When H interstitial in amorphous In-W-O (In:W = 14:1) (mean value over samples) is calculated with HSE06 + transition-state theory with r²SCAN prefactors (remark: a learned potential made the glass; the activation energy is too high, to judge by measurements on In-Ga-Zn oxides), the log₁₀ D_eff (cm² s⁻¹) at 100 °C, accounting for trapping in charge state -1, with the Fermi level at the conduction-band minimum is -18.2, the log₁₀ D_eff (cm² s⁻¹) at 200 °C, accounting for trapping in charge state -1, with the Fermi level at the conduction-band minimum is -14.7, the log₁₀ D_eff (cm² s⁻¹) at 300 °C, accounting for trapping in charge state -1, with the Fermi level at the conduction-band minimum is -12.4 and the log₁₀ D_eff (cm² s⁻¹) at 400 °C, accounting for trapping in charge state -1, with the Fermi level at the conduction-band minimum is -10.8.

When an interstitial H atom in amorphous InGaSnZnO of composition In:Ga:Sn:Zn = 2:1:1:2 (mean value over samples) is calculated with DD-PBE0 + transition-state theory with r²SCAN prefactors (remark: a learned potential made the glass; the activation energy is too high, to judge by measurements on In-Ga-Zn oxides), the log₁₀ D_eff (cm² s⁻¹) at 100 °C, accounting for trapping in charge state -1, with the Fermi level at the conduction-band minimum is -18.8, the log₁₀ D_eff (cm² s⁻¹) at 200 °C, accounting for trapping in charge state -1, with the Fermi level at the conduction-band minimum is -15.0, the log₁₀ D_eff (cm² s⁻¹) at 300 °C, accounting for trapping in charge state -1, with the Fermi level at the conduction-band minimum is -12.6 and the log₁₀ D_eff (cm² s⁻¹) at 400 °C, accounting for trapping in charge state -1, with the Fermi level at the conduction-band minimum is -10.9.

When H interstitial in 2:1:1 (In:Ga:Zn) amorphous In-Ga-Zn oxide (S8 (171-atom structural model)) is calculated with DD-PBE0 + transition-state theory with r²SCAN prefactors (remark: a learned potential made the glass; the activation energy is too high, to judge by measurements), the defect diffusivity at 100 °C in charge state +1, as log10(D in cm²/s) is -22.2, the defect diffusivity at 200 °C in charge state +1, as log10(D in cm²/s) is -18.0 and the defect diffusivity at 300 °C in charge state +1, as log10(D in cm²/s) is -15.2.

When missing oxygen atom in amorphous Ga-Zn oxide with an Ga-to-Zn atomic ratio of 1:5 (S7 (150-atom structural model)) is calculated with HSE06 (relaxed in HSE06) + transition-state theory with r²SCAN prefactors (remark: a learned potential made the glass; not checked against measurements; corrected for the glass's own relaxation), the log₁₀ D_eff (cm² s⁻¹) at 100 °C, accounting for trapping in charge state 0, with the Fermi level at the conduction-band minimum is -22.6, the log₁₀ D_eff (cm² s⁻¹) at 200 °C, accounting for trapping in charge state 0, with the Fermi level at the conduction-band minimum is -18.1, the log₁₀ D_eff (cm² s⁻¹) at 300 °C, accounting for trapping in charge state 0, with the Fermi level at the conduction-band minimum is -15.2 and the log₁₀ D_eff (cm² s⁻¹) at 400 °C, accounting for trapping in charge state 0, with the Fermi level at the conduction-band minimum is -13.2.

When missing oxygen atom in amorphous In-Zn oxide with an In-to-Zn atomic ratio of 1:1 (S5 (162-atom structural model)) is calculated with r²SCAN + transition-state theory (remark: a learned potential made the glass; not checked against measurements; corrected for the glass's own relaxation), the defect diffusivity at 100 °C in charge state +2, as log10(D in cm²/s) is -17.3 and the defect diffusivity at 200 °C in charge state +2, as log10(D in cm²/s) is -14.2.

When H interstitial in amorphous In-Zn-O (In:Zn = 2:1) (mean value over samples) is calculated with DD-PBE0 + transition-state theory with r²SCAN prefactors (remark: a learned potential made the glass; the activation energy is too high, to judge by measurements), the log₁₀ D_eff (cm² s⁻¹) at 100 °C, accounting for trapping in charge state -1, with the Fermi level at the conduction-band minimum is -18.2, the log₁₀ D_eff (cm² s⁻¹) at 200 °C, accounting for trapping in charge state -1, with the Fermi level at the conduction-band minimum is -14.6 and the log₁₀ D_eff (cm² s⁻¹) at 300 °C, accounting for trapping in charge state -1, with the Fermi level at the conduction-band minimum is -12.3.

We ran HSE06 (relaxed in HSE06) + transition-state theory with r²SCAN prefactors on H interstitial in 1:3:2 (In:Ga:Zn) amorphous In-Ga-Zn oxide (S1 (168-atom structural model)) (remark: a learned potential made the glass; the activation energy is too high, to judge by measurements) and found that its log₁₀ D_eff (cm² s⁻¹) at 100 °C, accounting for trapping in charge state -1, with the Fermi level at the conduction-band minimum is -19.1 and its log₁₀ D_eff (cm² s⁻¹) at 200 °C, accounting for trapping in charge state -1, with the Fermi level at the conduction-band minimum is -15.4.

When interstitial H in amorphous In-Si oxide (In:Si = 5:1) (mean over samples) is calculated with DD-PBE0 + transition-state theory with r²SCAN prefactors (remark: a learned potential made the glass; the activation energy is too high, to judge by measurements on In-Ga-Zn oxides), the defect diffusivity at 100 °C in charge state +1, as log10(D in cm²/s) is -19.3, the defect diffusivity at 200 °C in charge state +1, as log10(D in cm²/s) is -15.5, the defect diffusivity at 300 °C in charge state +1, as log10(D in cm²/s) is -13.0 and the defect diffusivity at 400 °C in charge state +1, as log10(D in cm²/s) is -11.3.

When H interstitial in amorphous In-Sn-O (In:Sn = 5:1) (S2 (155-atom structural model)) is calculated with DD-PBE0 + transition-state theory with r²SCAN prefactors (remark: a learned potential made the glass; the activation energy is too high, to judge by measurements on In-Ga-Zn oxides), the defect diffusivity at 100 °C in charge state +1, as log10(D in cm²/s) is -20.7, the defect diffusivity at 200 °C in charge state +1, as log10(D in cm²/s) is -16.7, the defect diffusivity at 300 °C in charge state +1, as log10(D in cm²/s) is -14.2 and the defect diffusivity at 400 °C in charge state +1, as log10(D in cm²/s) is -12.4.

We ran HISS + transition-state theory with r²SCAN prefactors on H interstitial in 1:1:2 (In:Ga:Zn) amorphous In-Ga-Zn oxide (S3 (162-atom structural model)) (remark: a learned potential made the glass; the activation energy is too high, to judge by measurements) and found that its defect diffusivity at 100 °C in charge state +1, as log10(D in cm²/s) is -15.3, its defect diffusivity at 200 °C in charge state +1, as log10(D in cm²/s) is -12.5, its defect diffusivity at 300 °C in charge state +1, as log10(D in cm²/s) is -10.7 and its defect diffusivity at 400 °C in charge state +1, as log10(D in cm²/s) is -9.4.

We ran DD-PBE0 + transition-state theory with r²SCAN prefactors on H interstitial in 1:2:1 (In:Ga:Zn) amorphous In-Ga-Zn oxide (S8 (171-atom structural model)) (remark: a learned potential made the glass; the activation energy is too high, to judge by measurements) and found that its defect diffusivity at 100 °C in charge state +1, as log10(D in cm²/s) is -20.8, its defect diffusivity at 200 °C in charge state +1, as log10(D in cm²/s) is -16.7, its defect diffusivity at 300 °C in charge state +1, as log10(D in cm²/s) is -14.0 and its defect diffusivity at 400 °C in charge state +1, as log10(D in cm²/s) is -12.1.

We ran r²SCAN + transition-state theory on H interstitial in amorphous In-W-O (In:W = 5:1) (S2 (165-atom structural model)) (remark: a learned potential made the glass; the activation energy is too high, to judge by measurements on In-Ga-Zn oxides) and found that its log₁₀ D_eff (cm² s⁻¹) at 100 °C, accounting for trapping in charge state -1, with the Fermi level at the conduction-band minimum is -23.6, its log₁₀ D_eff (cm² s⁻¹) at 200 °C, accounting for trapping in charge state -1, with the Fermi level at the conduction-band minimum is -18.9, its log₁₀ D_eff (cm² s⁻¹) at 300 °C, accounting for trapping in charge state -1, with the Fermi level at the conduction-band minimum is -15.9 and its log₁₀ D_eff (cm² s⁻¹) at 400 °C, accounting for trapping in charge state -1, with the Fermi level at the conduction-band minimum is -13.8.